monoclinic Ge3Si3Ta2W in C2, #5, (001) face, d_slab = 13.2 Å by HSE06 => work function 4.22 eV
Ba2Bi2In3, (100)-oriented film, film thickness ~12 Å, plane indexed on the ordered lattice, Pb replacing the outermost Bi atoms by r2SCAN => work function 2.93 eV
tetragonal N5Zr4 in I4/m, #87, (100) face, d_slab = 10.8 Å by PBEsol => work function 2.53 eV
tetragonal Au4Sc5Zr in P4/mmm, #123, (110) face, d_slab = 7.0 Å by HSE06 => work function 3.48 eV
trigonal As2LaPd2Sr in P-3m1, #164, (11-20) face, d_slab = 8.6 Å by r2SCAN => work function 3.94 eV
Hf2SSe5Ta, isolated sheet by BEEF-vdW => work function 5.16 eV
rhombohedral Cu4GaTe5 in R3m, #160, (11-20) face, d_slab = 4.2 Å by optB88-vdW (remark: doubtful) => work function 5.33 eV
SnPtGe in F-43m, (110) surface, 8.8 Å film by HSE06 (remark: doubtful) => work function 4.58 eV